{"compound": "Mg2Al2Te2Se3", "space_group": "P-3m1, no. 164", "method": "full matrix elements in PBEsol, on HSE06's bands", "hole mobility calculated with full matrix elements [cm²/Vs]": 20}
{"compound": "CsDyBeTe3", "space_group": "Cmcm, no. 63", "method": "full matrix elements in PBEsol, on HSE06's bands", "hole mobility calculated with full matrix elements [cm²/Vs]": 32}
{"compound": "Rb3Ag3P2", "space_group": "R-3m", "method": "full matrix elements in PBEsol, on HSE06's bands", "hole mobility calculated with full matrix elements [cm²/Vs]": 8}
{"compound": "chalcopyrite BeSiAs2", "space_group": "I-42d", "method": "full matrix elements in PBEsol, on HSE06's bands", "hole mobility calculated with full matrix elements [cm²/Vs]": 650}
{"compound": "stibnite Sb2S3", "space_group": "Pnma", "method": "full matrix elements in PBEsol, on HSE06's bands", "hole mobility calculated with full matrix elements [cm²/Vs]": 45}
{"compound": "ZnBeSe2", "space_group": "I-42d, no. 122", "method": "full matrix elements in PBEsol, on HSE06's bands", "hole mobility calculated with full matrix elements [cm²/Vs]": 90}
{"compound": "CsErSe2", "space_group": "R-3m, no. 166", "method": "full matrix elements in PBEsol, on HSE06's bands", "hole mobility calculated with full matrix elements [cm²/Vs]": 19}
{"compound": "AgZn2GaSe4", "space_group": "I-42m", "method": "full matrix elements in PBEsol, on HSE06's bands", "hole mobility calculated with full matrix elements [cm²/Vs]": 72}